{"compound": "Mg3TiRh4", "space_group": "R-3m, no. 166", "method": "DFT (r2SCAN)", "400–700 nm absorption cross section per volume of a sphere in water in the small-particle limit [μm²/μm³]": 14, "700–1350 nm absorption cross section per volume of a sphere in water in the small-particle limit [μm²/μm³]": 6.5}